At the DFT-LDA level, an α-In2Se3-type monolayer of GaInS3 (S-Ga-S-In-S from the bottom) (the polar form is the one with its fourfold metal below, in a form with sixfold metals and the middle anion centred (AbCaB), on the polar form's lattice) (remark: not checked against measurements) shows a ΔE$_{tot}$ w.r.t. the polar polymorph of 404.34 meV per 5-atom cell. According to HSE06 on r2SCAN+rVV10 geometries, an α-In$_{2}$Se$_{3}$-type AlInS$_{3}$ monolayer ordered S-Al-S-In-S upward (top-tetrahedral reversed form strained to the lattice of the bottom-tetrahedral polar form) (remark: not checked against measurements) has a ΔE$_{tot}$ w.r.t. the polar polymorph of 226.20 meV per 5-atom cell and an electrostatic potential difference (top vacuum minus bottom vacuum) of 1.853 V.